RbAg3Cd4F12 in Im-3, No. 204 by r2SCAN => electron effective mass 0.46 m_0
La3Y2Mg in P4/mmm, No. 123 by r2SCAN => absorption cross section per particle volume (C_abs/V) for a small sphere immersed in water, 400 to 700 nm 18 μm²/μm³, absorption cross section per particle volume (C_abs/V) for a small sphere immersed in water, 700 to 1350 nm 5.0 μm²/μm³
Hf2TiFe2Pd2As4 in Pm, No. 6 by r2SCAN => spontaneous magnetization 0.26 T, spin polarization ratio at the Fermi level -53 %
K2In2Sb2O in C2/m, No. 12 by HSE06 => computed bandgap energy 1.06 eV
TiAu3Al2 in P63/mmc by r2SCAN => titanium 3d occupation number per atom 2.9, occupied Ti 3d band center relative to the Fermi level -1.56 eV, gold 5d occupation number per atom 9.6, occupied Au 5d band center relative to the Fermi level -5.69 eV, aluminum 3p occupation number per atom 2.5, occupied Al 3p band center relative to the Fermi level -4.19 eV
CaMgAuAl in C2/m, No. 12 by r2SCAN => total DOS at the Fermi energy calculated with SOC 0.39 per eV per atom
Ba2CaPd3Bi4 in P-4m2 by r2SCAN+rVV10 => cell volume per atom 28.2 Å^3/atom
Hg2Cd2ZnTe5 in I-4m2, No. 119 by r2SCAN+rVV10 => bulk modulus B 45 GPa